First-principles data

| formula | symmetry | system | method | remark | highest phonon energy [meV] |
|---|---|---|---|---|---|
| geikielite (MgTiO3) | R-3, rhombohedral | valence-band holes | PBEsol on HSE06 bands with spin–orbit coupling | At their thermal speed the carriers would travel less than 0.5 nm between collisions, so transport in bands, which the calculation assumes, doesn't hold | 104 |